Computed values

MACE-MPA-0 (machine-learned potential) predicts that the cesium hexaiodostannate(IV) double perovskite(111) surface (7.0 Å thick layer) has an E_surf of 0.04 J m⁻². DFT (PBEsol) gives a neutral Ga-on-Te antisite (next to 4 Ga and 2 In) in InGaTe2 [P4/mmm] (32-atom cell) a N(E) within ~0.4 eV of E_F of 0.370 states/eV per atom. DFT (PBE) gives K2BiSbF12 [Cmmm] (remark: doubtful) a directionally averaged hole effective mass (harmonic mean) of 7.090 mₑ. SevenNet-0+D3(BJ) (machine-learned potential) predicts that SrCa2Ga3Ge3H3 [R3] has a ΔE_f of -0.52 eV per atom. MACE-MPA-0+D3(BJ) (machine-learned potential) predicts that Li3Ga2AlO6 [C2/m] has an incompressibility of 156 GPa. DFT (PBE) gives Zr substituting for Hf in HfOs [R-3m] (under +2% of biaxial strain in the (111) plane, 1 in 16) a substitutional energy of 0.26 eV. HSE06@PBE predicts that the rock salt caesium fluoride(110) surface (12.6 Å thick layer) has an electron affinity (EA) of 0.65 eV. hybrid DFT (HSE06) gives a neutral Al vacancy (site 4 of 6) in Al6As5Sb [P3m1] (36-atom cell) (remark: doubtful: the step to a band edge, which was taken from another method's bands, may not hold here) a calculated gap between the highest occupied and lowest unoccupied levels of 0.000 eV. DFT (PBE) predicts that ordered Ge0.5Si0.5O2 [C2] has a calculated minimum direct band gap of 4.456 eV. DFT-LDA predicts that a sheet of ZrPtSe4 [P2/m] (4 layers) (remark: doubtful: the cells may differ in a second way, such as a distortion that only some of them made, so their differences needn't come from the stated change) has a valence band maximum below the vacuum level of 5.34 eV. DFT (PBE) predicts that the ordered Hf0.5Zr0.5O2(001) surface [P2_1/c] (5.4 Å thick layer) has a valence band maximum below the vacuum level of 6.72 eV. DFT (PBEsol) gives the (11-20) surface of NbP [P-6m2] (11.6 Å film) a N(E) within ~0.2 eV of E_F of 0.525 states/eV per atom. SCAN predicts that the ordered Sc0.5Ga0.5N(10-10) surface [R-3m] (5.4 Å thick layer) (remark: doubtful: the cells may differ in a second way, such as a distortion that only some of them made, so their differences needn't come from the stated change) has an electron affinity (EA) of 2.66 eV. PET-OMat-S (machine-learned potential) gives ordered CsSn0.5Ge0.5Br3 [P4/mmm] a ΔE_f of -1.30 eV per atom. DFT (r2SCAN) gives the (101) surface plane of dinickel boride (Ni2B) [I4/mcm] (6.4 Å thick layer) a N(E) within ~0.2 eV of E_F of 0.621 states/eV per atom. DFT (PBEsol) predicts that LiHg3 [P63/mmc] (under +1.2% of biaxial strain in the (0001) plane) has an a-axis lattice constant of 6.318 Å and a lattice parameter c of 4.712 Å. In experiments on unstrained LiHg3 (Ni3Sn type, P63/mmc), a = 6.25 Å.